Calculated properties

Compound & Symmetry & Method & Net moment [μB/atom] \\
\hline
orthorhombic Cs2AgPtO4 & #38 & DFT-r2SCAN & 0.0 \\
K4HgNp3O12 & Im-3m & r²SCAN+U & 0.0 \\
C10H6Cl4CuF2N2 & P-1 & r²SCAN+rVV10 & 0.0 \\
tetragonal CrNi6Au & #123 & DFT-r2SCAN & 0.3 \\
orthorhombic Mg14NbGa & #38 & DFT-r2SCAN & 0.0 \\
tetragonal CaFe4Sn6 & #121 & DFT-r2SCAN & 0.0 \\
monoclinic Na3Y3MoO8 & #12 & r²SCAN+U & 0.0 \\
tetragonal Co6AlGe & #123 & DFT-r2SCAN & 1.1 \\
monoclinic FeNi4Pt & #12 & DFT-r2SCAN & 1.1 \\
C14H8Br2N2O2Re & P-1 & r²SCAN+rVV10 & 0.0 \\
rhombohedral NaBi2MnO6 & #146 & r²SCAN+U & 0.2 \\
Cu2ScSb2O4Se2 & I4/mmm & r²SCAN+rVV10 & 0.0 \\
YMgCo & Cmcm & DFT-r2SCAN & 0.0 \\
orthorhombic ZrMnNi & #74 & DFT-r2SCAN & 0.9 \\
triclinic Ca2Mn2O7 & #2 & r²SCAN+U & 0.0 \\
K2LiRuF6 & I4/mmm & DFT-r2SCAN & 0.0 \\